Zn3Ni/a-Al2O3 was studied in r²SCAN (remark: a learned potential made the glass; this method failed a lab check: effective work function on HfO₂), where its effective work function equals 3.707 eV.

Within r²SCAN, crystalline ScTiN2/a-HfO2, interfacial oxygen 2 nm⁻² (remark: a learned potential made the glass; this method failed its lab check) is found to have an effective work function of 4.332 eV.